Computed values

compound, functional, remark, result
fault with a displacement of approximately [0.65 -0.62 0.57] that started as the 1/2[1 -1 1] antiphase boundary on the (2 3 1) plane of CsCl-type OsAl, r²SCAN, it slid to another displacement vector as it relaxed, excess volume per unit interface area 0.10 Å; shortest Al-Al contact 2.55 Å; nearest-neighbor Al-Os distance (shortest) 2.50 Å; shortest Os-Os contact 2.47 Å
70.5°[110] (0 0 1)/(-2 2 1) ATGB in fcc Cu, r²SCAN, -, excess volume per unit interface area 0.17 Å